[r2SCAN meta-GGA] GdBiV₅O₁₈P (P1, #1): formation energy = -2.51 eV per atom
[r2SCAN+rVV10] In3Te4 (R-3m): formation energy = -0.40 eV per atom